Calculated properties

Formula & System & Theory & Remark & Solute binding energy at the most stable site relative to a substitutional site in bulk Rh, negative if bound [eV] \\
\hline
zirconium impurity at the CSL Σ5 (310)[001] symmetric tilt boundary in fcc rhodium & one segregated atom for every 0.91 nm² of boundary & RPBE & the same calculation in r2SCAN missed its lab check & -0.81 \\